| crystal | space group | case | method | no. of unpaired e⁻ (charge +2) | no. of unpaired e⁻ (charge 0) | no. of unpaired e⁻ (charge -1) | local magnetic moment on the H atom in charge state -1, within its PAW sphere [μ_B] |
|---|---|---|---|---|---|---|---|
| ordered AlSb0.125As0.875 | F-43m, #216 | H replacing As, ordered-alloy host, Wyckoff position 24g, coordinated by 4 Al atoms (mean bond length 2.47 Å) | r²SCAN | 0.0 | 0.0 | 1 | 0.00 |